Calculated properties

AgGaAl$_{4}$S$_{8}$ [P$\bar{4}$2m] by r²SCAN → theoretical least direct gap slope with log volume 2.39 eV, hydrostatic bulk modulus 42.9 GPa
AgHgSI [Pmma] by r2SCAN+rVV10 → theoretical least direct gap slope with log volume -2.62 eV, hydrostatic bulk modulus 27.6 GPa
W$_{3}$Se$_{4}$S$_{2}$ [P$\bar{6}$m2] by r2SCAN+rVV10 → theoretical least direct gap slope with log volume -1.36 eV, hydrostatic bulk modulus 35.9 GPa
Sn$_{4}$(C$_{2}$O$_{4}$)(PO$_{4}$)$_{2}$ [P2$_{1}$/c] by r²SCAN → theoretical least direct gap slope with log volume 1.60 eV, hydrostatic bulk modulus 17.4 GPa
Co$_{2}$InSnO$_{6}$ [R3] by r2SCAN+U → theoretical least direct gap slope with log volume -2.20 eV, log moment slope with log volume 0.98, hydrostatic bulk modulus 177 GPa
C$_{2}$H$_{10}$GaN [C2/c] by r2SCAN+rVV10 → theoretical least direct gap slope with log volume 0.78 eV, hydrostatic bulk modulus 8.3 GPa
In$_{5}$GaS$_{6}$ [P2$_{1}$/m] by r²SCAN → theoretical least direct gap slope with log volume 0.78 eV, hydrostatic bulk modulus 26.5 GPa
Cd$_{2}$Mn$_{3}$O$_{8}$ [C2/m] by r2SCAN+U → theoretical least direct gap slope with log volume -3.30 eV, log moment slope with log volume 0.46, hydrostatic bulk modulus 156 GPa
C$_{10}$H$_{7}$Br$_{2}$NO$_{2}$ [P$\bar{1}$] by r2SCAN+rVV10 → theoretical least direct gap slope with log volume 1.70 eV, hydrostatic bulk modulus 11.8 GPa
PtSeS [R-3m] by r2SCAN+rVV10 → theoretical least direct gap slope with log volume 3.44 eV, hydrostatic bulk modulus 27.3 GPa
Tl$_{2}$B$_{2}$Se$_{7}$ [C2/c] by r2SCAN+rVV10 → theoretical least direct gap slope with log volume 2.09 eV, hydrostatic bulk modulus 22.2 GPa
LuO(NO$_{3}$) [Aem2] by r2SCAN+rVV10 → theoretical least direct gap slope with log volume 0.78 eV, hydrostatic bulk modulus 34.5 GPa
W$_{2}$MoS$_{6}$ [P3m1] by r2SCAN+rVV10 → theoretical least direct gap slope with log volume -0.98 eV, hydrostatic bulk modulus 36.4 GPa
In$_{2}$TeS$_{2}$ [I4$_{1}$md] by r2SCAN+rVV10 → theoretical least direct gap slope with log volume -0.41 eV, hydrostatic bulk modulus 20.0 GPa
BaTiO$_{3}$ [P2$_{1}$/m] by r²SCAN → theoretical least direct gap slope with log volume 0.24 eV, hydrostatic bulk modulus 54.3 GPa; vs experiment: BaTiO3 (P4mm): bulk modulus 162 GPa
Sr$_{2}$O(CN$_{2}$) [R$\bar{3}$m] by r²SCAN → theoretical least direct gap slope with log volume 1.00 eV, hydrostatic bulk modulus 73.5 GPa
La$_{2}$SnO$_{5}$ [Pnma] by r²SCAN → theoretical least direct gap slope with log volume -5.29 eV, hydrostatic bulk modulus 140 GPa
Ba$_{3}$BiHf$_{2}$O$_{9}$ [P$\bar{3}$m1] by r²SCAN → theoretical least direct gap slope with log volume -10.9 eV, log moment slope with log volume 0.10, hydrostatic bulk modulus 149 GPa
W2MoSe4S2 [P3m1] by r2SCAN+rVV10 → theoretical least direct gap slope with log volume -1.47 eV, hydrostatic bulk modulus 35.4 GPa
SnGeSe$_{2}$ [Pmn2$_{1}$] by r2SCAN+rVV10 → theoretical least direct gap slope with log volume 2.08 eV, hydrostatic bulk modulus 27.7 GPa
KBeCl$_{3}$ [C2/m] by r2SCAN+rVV10 → theoretical least direct gap slope with log volume -2.42 eV, hydrostatic bulk modulus 18.8 GPa
La2CoScO6 [Fm-3m] by r2SCAN+U → theoretical least direct gap slope with log volume -2.42 eV, hydrostatic bulk modulus 197 GPa
YAuSnS$_{3}$ [Cmcm] by r²SCAN → theoretical least direct gap slope with log volume 3.80 eV, hydrostatic bulk modulus 44.7 GPa
LiPF6 [R-3] by r²SCAN → theoretical least direct gap slope with log volume -3.89 eV, hydrostatic bulk modulus 22.3 GPa
Sr$_{2}$Fe(PO$_{4}$)$_{3}$ [C2/c] by r2SCAN+U → theoretical least direct gap slope with log volume -4.25 eV, log moment slope with log volume -0.01, hydrostatic bulk modulus 61.7 GPa
HfO$_{2}$ [Pbcn] by r²SCAN → theoretical least direct gap slope with log volume -3.88 eV, hydrostatic bulk modulus 185 GPa; vs experiment: HfO2 (PbCl2 type, Pnma): bulk modulus 340 GPa
Ga2GeS4 [Cccm] by r²SCAN → theoretical least direct gap slope with log volume -0.22 eV, hydrostatic bulk modulus 45.3 GPa
CuMn4O8 [C2/m] by r2SCAN+U → theoretical least direct gap slope with log volume 4.20 eV, log moment slope with log volume 0.20, hydrostatic bulk modulus 60.9 GPa
Ga3AsTe2Se [Cm] by r2SCAN+rVV10 → theoretical least direct gap slope with log volume -5.10 eV, hydrostatic bulk modulus 41.7 GPa
beta-Ba3Ge4 [P42/mnm] by r²SCAN → theoretical least direct gap slope with log volume 2.02 eV, hydrostatic bulk modulus 33.9 GPa
C24H20O4PRe [I-4] by r2SCAN+rVV10 → theoretical least direct gap slope with log volume 0.15 eV, hydrostatic bulk modulus 13.4 GPa
SrMgSn$_{2}$Se$_{4}$ [P2/m] by r2SCAN+rVV10 → theoretical least direct gap slope with log volume 1.95 eV, hydrostatic bulk modulus 54.5 GPa